DFT results

With r²SCAN, we obtain for an isolated Ge solute atom in hexagonal TaRu7 [P-6m2, #187] a germanium heat of solution of -0.47 eV, a solution energy of Ge referenced to its chemical potential at saturation of 0.62 eV and a Ge-induced volume change per dopant atom of 0.8 Å³. Calculations on KAg2AsSe4 [I-42m] with QSGW with the vertex yield a fundamental gap from vertex-corrected quasiparticle self-consistent GW of 1.13 eV and a vertex-corrected QSGW direct band gap of 1.48 eV. With r2SCANh, we obtain for triclinic Cu7MnCr8O32 [P-1, #2] a calculated VBM–CBM gap of 1.21 eV. With r2SCAN, against HSE06's band edges, we obtain for Al_Si in monoclinic HfSi2O6 [C2/c, #15] an acceptor level above the VBM of 1.94 eV and a depth of the defect's deepest level from the nearer band edge of 1.94 eV. With r2SCAN+rVV10, we obtain for Cu2FeSn3S8 [R-3m] an average volume per atom of 19.1 A^3/atom. Calculations on rhombohedral Li2ScIn2 [R-3m, #166] with r²SCAN yield a net spin moment of 0.00 Bohr magnetons per atom. With r2SCAN+U, we obtain for monoclinic BiNiO(AsO4) [P2_1/c, #14] a shear modulus of 45 GPa and a modulus of elasticity in tension of 115 GPa. With HSE06, we obtain for orthorhombic Mg3SeS2 [Cmc2_1, #36] a net spin moment of 0.00 Bohr magnetons per atom. Calculations on monoclinic Sc7In8TiSe16 [C2/m, #12] with HSEsol yield a mass density of 5.40 g cm⁻³ and an energy relative to competing phases of 53 meV atom⁻¹. With r²SCAN, we obtain for the (12-31) surface of hexagonal Nb7Ru6B8 [P6/m, #175] (remark: on (12−31), next to Nb and Ru) a r²SCAN barrier height ΔE‡ for dissociating adsorbed H2O of 0.31 eV, a dissociative chemisorption energy of H2O with fragments on neighbouring sites at the r²SCAN level of -2.45 eV and a r²SCAN transition state energy for dissociative chemisorption of H2O of -0.725 eV. With r²SCAN, we obtain for H_i in orthorhombic Hf3ZnN [Cmcm, #63] an interstitial hydrogen binding energy of 0.61 eV, a change in cell volume induced by one extra hydrogen atom of 0.9 Å³ and a change in the cell's net magnetic moment due to a single hydrogen interstitial of 0.00 μB. With band alignment in G0W0 (on r2SCAN's bands), we obtain for the (10-2) surface of K6Si2O7 [P21/c] a G0W0 ionization potential of 5.80 eV and an EA (G0W0, most stable surface) of -1.02 eV.